First-principles data

DFT (LDA) predicts that a parallel bilayer of Bi2Se3 on InSe in AbbA BcAbC stacking (sites labeled bottom to top, uppercase for anions and lowercase for cations, strained to the same lattice parameter) (remark: not checked against measurements) has a valence band maximum relative to the vacuum above of -5.738 eV and a conduction band minimum relative to the vacuum above of -5.083 eV.

DFT-HSE06 gives tetragonal (P42/nmc) ZrO2 with In on 12.5% of the cation sites and Ta on 12.5% of the cation sites (stress-free, one quasi-random Zr24In4Ta4O64 cell) (remark: not checked against measurements; the tetragonal cell is distorted, and is tetragonal only on average) a calculated band gap (counting any defect levels) of 5.6 eV.

r2SCAN+rVV10 gives Pb-substituted rutile TiO<sub>2</sub> (12-f.u. supercell, 1 Pb_Ti, 1 oxygen vacancy) (lowest-energy configuration found, zero stress, space group Pm, axes of the ideal rutile cell with a ≤ b) (remark: not checked against measurements; the rutile cell is partly reconstructed; the rutile cell can't hold a distortion that may lower it; the cell is polar, so this may be a frozen ferroelectric's response; undoped rutile TiO2 comes out much too soft; includes local shifts around the defects) an ionic polarization from formal charges of 15.1 μC/cm².

DD-PBE0 predicts that N_O in amorphous In-Ga-Zn-O (In:Ga:Zn = 3:1:1) (original local environment of the O site: 1 Ga at 1.86 Å, 1 Zn at 2.06 Å, 2 In at 2.34 and 2.48 Å) (remark: a learned potential made the glass; not checked against measurements, and a related check on crystals missed; a single hole may be bound too weakly; one site in one model) has an effective correlation energy U of -0.50 eV.

DFT-r2SCAN gives an O vacancy near the interface of amorphous Al2O3 on amorphous SiO2 (0.1 Å into the amorphous SiO2 from interface 2, at a site bonded to 1 Al + 1 Si) (remark: one site in one model; shallow levels aren't counted; a nearby site is lower; a lower state of another sort isn't counted; includes a wider rearrangement of the stack) a stable charge with the Fermi level at the VBM of amorphous Al2O3 of 2 e and a stable charge with the Fermi level at the CBM of amorphous Al2O3 of 0.00 e.

B2GP-PLYP-D3(BJ)//ωB97X-D3(BJ) gives I⁻ formation from gaseous ZnHI by electron-induced ion-pair dissociation, leaving ZnH⁺ (remark: not checked against measurements) a thermochemical threshold energy at 0 K of 8.35 eV.

PBEsol ΔSCF on r2SCAN+rVV10 geometries predicts that an N atom (bonded to 2 C and Zr, and to Mo of the surface) of intact adsorbed Zr(NMe2)4 on Mo(110), with half a layer of O in threefold hollows (2×1) (coverage 0.89 per nm²) (remark: its lab check passed, but had no case like this; partly dissociated, with a bond stretched by over 18%) has a core-level N 1s binding energy (from the Fermi level, calibrated to one measured line) of 398.33 eV.

PBEsol on HSE06 geometries predicts that the complex formed by an O vacancy and an O vacancy in monoclinic ZrO<sub>2</sub> (charge +1, spin 1/2, on the O site with 4 Zr at a mean 2.21 Å and the O site with 3 Zr at a mean 2.09 Å, about C1 symmetry, nucleus: O with 4 Zr at 2.14 to 2.30 Å, 6.09 Å from the atom with the most spin) has an isotropic ¹⁷O hyperfine coupling a of -13.4 MHz, an axial ¹⁷O hyperfine coupling b (A∥ = a + 2b) of -1.41 MHz, a quadrupole coupling eQVzz/h of ¹⁷O of -0.95 MHz and a net spin on the atom (in its Voronoi cell) of 0.011 electrons.

detailed balance with unit sticking on r2SCAN+rVV10//rev-vdW-DF2 predicts that CH<sub>3</sub>OH* on Si-terminated NiSi<sub>2</sub>(111) (remark: the same calculation in rev-vdW-DF2 missed its lab check on binding energies) has a log10 of the desorption rate constant in s⁻¹ (200 °C) of 10.4, a log10 of the desorption rate constant in s⁻¹ (300 °C) of 11.3 and a log10 of the desorption rate constant in s⁻¹ (400 °C) of 11.9.

rev-vdW-DF2 gives the band of the antisymmetric deformation of SiH3 bonded to O (2 modes per cell) at the reacting site after the step O-H* + SiH3(NSi2H6) → O-SiH3* + disilazane on hydroxyl-terminated α-Al<sub>2</sub>O<sub>3</sub>(0001) (15.3 μ-OH/nm²) (1.4 nm² surface cell) (remark: not checked against measurements; the product may have lower forms) an infrared intensity (per cell, field normal to the surface) of 90 km/mol.

r2SCAN+rVV10 predicts that the reaction Si-N + HCl → Si-Cl + H-N of one molecule with one Si-N bond in amorphous SiOCN with 11 at.% H (Si<sub>40</sub>O<sub>40</sub>N<sub>18</sub>C<sub>10</sub>H<sub>14</sub> model) (at one 1.72 Å bond picked for a low transition state, with the attacked Si bonded to 1 O and 3 N, and the leaving N to 1 H and 2 Si at angles of 116° and 116° to the bond, at the transition state) (remark: the glass is a bond-switching model; the highest of 2 saddles; the attacked bond doesn't fully break) has an imaginary wavenumber with the rest of the glass held still of 293 cm-1, a distance from the attacked Si to the leaving N of 1.72 Å, a distance from the attacked Si to the molecule's Cl of 3.88 Å, a distance from the molecule's Cl to the transferred H of 1.29 Å and a distance from the leaving N to the transferred H of 2.49 Å.

RPBE-D3//r2SCAN+rVV10 predicts that BH3 adsorbed on Si(111), with one H on each top Si atom (coverage 0.87 per nm², intact) (remark: not checked against measurements) has an adsorption energy (against half a free B2H6 molecule) of 0.25 eV.

B2GP-PLYP-D3(BJ)//ωB97X-D3(BJ) predicts that gaseous AsH(iPr) (name: hydrido(isopropyl)arsenic) (remark: not checked against measurements) has a vertical ionization energy of 8.32 eV, an adiabatic ionization energy (the cation is rearranged) of 7.79 eV, a vertical electron affinity of 0.89 eV, an adiabatic electron affinity of 0.98 eV and an anion vertical detachment energy of 0.97 eV.

r2SCAN+rVV10 gives zincblende GaN containing substitutional Mg (2.08 at.%, cation basis) and O (2.08 at.%, anion basis) (zero pressure, one Ga<sub>47</sub>MgN<sub>47</sub>O SQS) a mean Bader charge of Ga of 1.66 e, a mean Bader charge of Mg of 1.70 e, a mean Bader charge of N of -1.66 e and a mean Bader charge of O of -1.41 e.

DFT-HSE06 gives N_O in amorphous In-Ga-Zn-O (In:Ga:Zn = 1:1:4) (O site, original bond lengths 1.82 Å (Ga), 1.90 Å (Zn), 1.94 Å (Zn)) (remark: a learned potential made the glass; not checked against measurements, and a related check on crystals missed; a single hole may be bound too weakly; one site in one model) a transition level below conduction band (+1/0) of 0.89 eV, a transition level below conduction band (0/-1) of 0.53 eV, a transition level above valence band (+1/0) of 1.50 eV and a transition level above valence band (0/-1) of 1.85 eV.

LAK on r2SCAN geometries gives a Zn atom (bonded to 4 O; 2.85 Å from the defect) at interstitial H (charge -1; as H on metal; nearest metals Zn at 1.6 Å, In at 2.0 Å, In at 2.4 Å, Zn at 2.8 Å and Ga at 3.7 Å) in amorphous In-Ga-Zn-O (In:Ga:Zn = 2:1:1) (remark: such values missed their lab check; a learned potential made the glass; usually not the lowest form at this charge; includes a lasting rearrangement of the glass) a quadrupole coupling C_Q of ⁶⁷Zn of 20.6 MHz.